formula	space group	case	method	remark	result
Sr3Fe2O4I2	I4/mmm	-	r²SCAN+rVV10	-	volume per atom 19 Å3/atom
intermetallic Ru<sub>4</sub>RhNi	P3m1	-	DFT-r2SCAN	-	a 2.683 Å; cell length c 12.63 Å; density ρ 11.94 g/cc; ⟨d<sub>NN</sub>⟩ 2.586 Å
Hf<sub>2</sub>CoGe (hafnium cobalt germanide)	P2<sub>1</sub>/m	-	SevenNet-0 (machine-learned potential)	doubtful: it relaxed to a cell whose proportions differ from the given one's by over 8%	bulk modulus B<sub>0</sub> 133 GPa
W<sub>3</sub>S<sub>2</sub>Se<sub>2</sub>Te<sub>2</sub>	P3m1	-	HSE06+D3	-	computed bandgap energy 1.1 eV
Sc2IrAgAl4	Amm2	-	mBEEF	doubtful: it includes the strain energy of another functional's geometry	formation energy from the elements -0.7 eV/atom
intermetallic Ag<sub>2</sub>Rh<sub>5</sub>	I4/mmm	-	r²SCAN+rVV10	-	volume per atom 14 Å3/atom
GeMg<sub>3</sub>O<sub>4</sub>	R-3m	-	mBJ	doubtful	m<sub>h</sub>* (harmonic average over directions) 4.118 m_e
B<sub>3</sub>Al<sub>5</sub>As<sub>3</sub>P<sub>5</sub>	R3m	-	PET-MAD-S 1.6 (machine-learned potential)	-	lowest zone-center optical phonon frequency (negative if imaginary) 48.83 1/cm
Ga<sub>2</sub>AlAs<sub>2</sub>P	Imm2	-	DFT-r2SCAN	-	volume per atom 22 Å3/atom
HgInTeI	P3m1	+1.6% biaxial strain in the (0001) plane	HSE06+D3	-	a 4.407 Å; cell length c 9.044 Å; density ρ 6.222 g/cc; ⟨d<sub>NN</sub>⟩ 2.805 Å; shortest In–X distance (X in the first shell) 2.673 Å; longest center-to-vertex distance in the In coordination polyhedron 2.855 Å
intermetallic Mo<sub>5</sub>Ru<sub>3</sub>Ni<sub>2</sub>	Cm	-	DFT (LDA)	doubtful: it includes the strain energy of another functional's geometry	formation energy from the elements 0.1 eV/atom
Hg4Se3S	Cm	-	HSE12	-	computed bandgap energy 2.2 eV
KNaMnH<sub>6</sub> (potassium sodium manganese hydride)	P4<sub>2</sub>/mmc	-	DFT (LDA)	-	volume per atom 12 Å3/atom
V<sub>7</sub>Ga<sub>2</sub>O<sub>6</sub> (vanadium gallium oxide)	C2/m	at the lattice parameters of Ti<sub>7</sub>Ga<sub>2</sub>O<sub>6</sub>	DFT-HSE06	-	net spin moment 0.9 Bohr magnetons per atom
Mo<sub>3</sub>P<sub>2</sub> (molybdenum phosphide)	P4/mbm	-	PET-OMat-S (machine-learned potential)	doubtful: the cell is unstable against strain in DFT	single-crystal elastic constant C11 178.3 GPa; single-crystal elastic constant C12 284.5 GPa; single-crystal elastic constant C13 186.0 GPa; single-crystal elastic constant C33 279.4 GPa; single-crystal elastic constant C44 91.31 GPa
SrCd<sub>5</sub>P<sub>4</sub> (strontium cadmium phosphide)	P-3m1	-	DFT-PBEsol	-	formation energy from the elements -0.3 eV/atom